formula	space group	method	result
KDySe<sub>2</sub>	R-3m	r²SCAN+rVV10	valence-band hole effective mass within the ab plane 0.49 m_e; hole effective mass along [001] 3.0 m_e
epsilon-bismuth oxide	-	r2SCAN meta-GGA	m*<sub>h</sub>,b 0.64 m_e; hole mass along the a-axis 1.7 m_e; hole effective mass along [001] 4.3 m_e